Simulation summary

According to MACE-MPA-0 (machine-learned potential), ordered Ga$_{0.4}$In$_{0.6}$N in R3m has a ΔE$_f$ of -0.1 eV per atom. According to LDA, WAs$_2$ in P6$_4$22 has a ΔE$_f$ of 0.3 eV per atom. At the r2SCAN+rVV10 level, MoF$_3$ in R$\bar{3}$c (remark: not the ground state; doubtful: it relaxed to a cell whose proportions differ from the given one's by over 8%) shows a ΔE$_f$ of -2.6 eV per atom. According to PET-OMAD-S (machine-learned potential), GaAl$_2$BSb$_4$ in Pm has a ΔE$_f$ of 0.1 eV per atom. According to vdW-DF-cx, tetragonal SrMoO$_4$ (remark: doubtful: it includes the strain energy of another functional's geometry) has a ΔE$_f$ of -2.8 eV per atom. In experiments on it, the formation enthalpy is -371.3 kcal/mol (298 K). At the r2SCAN level, NaCd$_2$InSeS$_3$ in Cm shows a ΔE$_f$ of -0.9 eV per atom. At the HSE06 level, Sr$_2$ZnCuAs$_2$ in P$\bar{6}$m2 shows a ΔE$_f$ of -0.8 eV per atom. According to optB86b-vdW, Sn$_2$Cu in I4/mcm has a ΔE$_f$ of 0.0 eV per atom.